Calculated properties

Q: What does r2SCAN+rVV10 give for GeBi3SbTe7 (space group P3m1) (+2.4% biaxial strain in the (0001) plane)?
A: The cell parameter a is 4.443 Å, the cell parameter along the c axis is 23.72 Å, the density is 7.021 g cm⁻³, the mean nearest-neighbour (NN) spacing is 3.075 Å, the shortest center-to-vertex distance in the Te coordination polyhedron is 3.029 Å and the largest Te–ligand distance in the first coordination shell is 3.280 Å.